{"compound": "LaNiBi", "space_group": "#216", "system": "temp. 300 K", "method": "DFT (r2SCAN)", "median free path (heat carriers) [nm]": 12, "median speed (heat carriers) [km/s]": 2.1, "median lifetime (heat carriers) [ps]": 6.1}
{"compound": "ZrAuGa", "space_group": "#187", "method": "PBEsol + spin-orbit coupling", "electron phonon coupling lambda": 0.29, "three lowest branches share of lambda [%]": 31, "superconducting temperature [K]": 0.00, "superconducting temperature anisotropic [K]": 0.00, "Sommerfeld coefficient with phonon enhancement [mJ/(K² mol of formula units)]": 3.4, "states of both spins at Fermi level [per eV per atom]": 0.37}